DFT results

DFT (r2SCAN) run on HoB₂C₂ (space group P4/mbm, No. 127) finished: resistivity rise at 300 K = 0.47 % per K, resistivity at 77 K = 1.4 μΩ cm, resistivity of 8nm wire along best of three axes at 300 K = 34 μΩ cm, current weighted mean free path at 300 K = 9.9 nm, Drude lifetime at 300 K = 10 fs, electronic thermal conductivity by Wiedemann Franz at 300 K = 43 W/(m K)
DFT (r2SCAN) run on palladium scandium oxide (Pd₆ScO₈) (space group Fm-3m, No. 225) finished: resistivity rise at 300 K = 0.38 % per K, resistivity at 77 K = 12 μΩ cm, resistivity of 8nm wire along best of three axes at 300 K = 120 μΩ cm, current weighted mean free path at 300 K = 5.4 nm, Drude lifetime at 300 K = 30 fs, electronic thermal conductivity by Wiedemann Franz at 300 K = 10 W/(m K)